compound & symmetry & system & functional & remark & result \\
\hline
cubic Mg$_2$ZrO$_4$ & Fd-3m & neutral oxygen monovacancy (V$_{\mathrm{O}}$), pure-element reservoirs, 28-atom supercell & MS-PBEl & doubtful: it includes the strain energy of another functional's geometry & energy of formation 6.49 eV \\
BaIrP & P213 & Sb substituting for P, 1 in 16 & r²SCAN+SOC & - & N(E) within ~0.4 eV of E$_F$ 0.314 states/eV per atom \\
monoclinic Ca$_2$WO$_5$ & C2 & (001) facet, 5.4-Å-thick slab & BLYP & - & electron affinity (EA) 1.43 eV \\
hexagonal ScCo$_2$ & P6$_3$/mmc & (10-10) facet, 12.4-Å-thick slab & HSE06 & - & electron work function 3.49 eV \\
TiMo3S2Se6 & Cm & N substituting for S (next to 3 Mo), 1 in 4 & LDA & doubtful: it includes the strain energy of another functional's geometry & energy of substitution 1.18 eV \\
Pt2Si3 & P63/mmc & W substituting for Si (4-fold site), 1 in 18 & r2SCAN & - & energy of substitution 2.56 eV \\
trigonal W$_3$MoS$_4$Se$_2$Te$_2$ & P3m1 & neutral selenium antisite on the sulfur site (Se$_{\mathrm{S}}$) (site 3 of 4), calculated in a cell of 48 atoms & PBE0 & - & computed widest band gap in the vicinity of the Fermi level 0.270 eV; computed energy gap between occupied and unoccupied states 0.270 eV \\
orthorhombic Nb$_8$Sn$_3$AuC$_4$ & Imm2 & - & HSE06 & - & E$_f$ -0.56 eV atom⁻¹ \\
SrGeF6 & Fm-3m & - & r²SCAN+SOC & - & computed E$_{gap}$ 7.28 eV \\
TiIn2 & Cmmm & (100) surface, 8.5 Å film & MACE-MPA-0 (machine-learned potential) & - & surface energy per unit area 0.83 J m⁻² \\
orthorhombic Ti$_2$NbSi$_6$ & C222 & (001) facet, 6.6-Å-thick slab & r²SCAN+D3(BJ) & - & surface energy per unit area 2.49 J m⁻² \\
InBN2 & I-42d & - & MGGAC & - & electron effective mass m* 0.33 m_0 \\
ZrNbTa2Si2 & P4mm & - & PBEsol & - & average volume per atom 17.1 Å3/atom \\
monoclinic Cs$_2$ZrCl$_4$Br$_2$ & C2/m & - & HSEsol & doubtful & directional harmonic mean hole mass ⟨1/m$_h$*⟩⁻¹ 3.123 m_0 \\
tetragonal Zr$_3$TiN$_4$ & I4/mmm & (100) facet, 6.7-Å-thick slab & r2SCAN & - & nearest-neighbor distance averaged over all atoms 2.180 Å; height difference between the highest and lowest nuclei in the film 4.660 Å; smallest interatomic separation 2.026 Å \\
cubic Nb$_4$GeSe$_8$ & F-43m & (001) facet, 10.4-Å-thick slab & HSE12 & - & computed E$_{gap}$ 0.91 eV \\
tetragonal La$_2$Pt$_4$Zn$_3$Al & P-4m2 & neutral zinc monovacancy (V$_{\mathrm{Zn}}$) (5-fold site), pure-element reservoirs, 30-atom supercell & PBEsol & - & energy of formation 1.22 eV \\
TlCdF2Cl & P4mm & neutral H interstitial, 30-atom cell, from the pure elements & PET-OMat-S (machine-learned potential) & doubtful: it includes the strain energy of another functional's geometry & energy of formation 1.03 eV \\
hexagonal Bi$_2$Si$_3$O$_9$ & P6$_3$/m & substitutional gadolinium impurity at the bismuth site (Gd$_{\mathrm{Bi}}$), 1 out of 4 & r2SCAN & - & computed widest band gap in the vicinity of the Fermi level 4.210 eV; computed energy gap between occupied and unoccupied states 4.210 eV \\
cubic Cr$_3$Si & Pm-3n & substitutional germanium impurity at the chromium site (Ge$_{\mathrm{Cr}}$), 1 out of 24 & revTPSS & doubtful: it includes the strain energy of another functional's geometry & energy of substitution 1.81 eV \\
trigonal SrZn$_2$F$_6$ & P-31m & (11-20) facet, 5.3-Å-thick slab & optB88-vdW & - & electron affinity (EA) 3.62 eV \\
1T-HfS2 & P-3m1 & Mn substituting for Hf, 1 in 9 & r²SCAN+rVV10 & - & energy of substitution 3.56 eV \\
Mg4Bi3 & I-43d & neutral Bi interstitial, 28-atom cell, Bi-rich & HSE06 & doubtful: it includes the strain energy of another functional's geometry & energy of formation 0.88 eV \\
Pd2PrSi2 & I4/mmm, no. 139 & - & GAM & not the ground state & N(E) within ~0.4 eV of E$_F$ 2.213 states/eV per atom; spin polarization near E$_F$ 72.07 %; maximum local spin moment 2.186 Bohr magnetons \\